Computed values

rhombohedral CdAlAsSe (R3m, no. 160), Al–Cd exchange defect, charge: 0; r2SCAN+rVV10; energy required to interchange two atoms on nearby lattice sites: 0.31 eV